Calculated properties

Task: estimate the r²SCAN result for MgCuAl (Imma).
Answer: ΔH_f -0.21 eV per atom

Q: What does r²SCAN+rVV10 give for AcIr3B (Pm-3m)?
A: The ΔH_f is -0.36 eV per atom.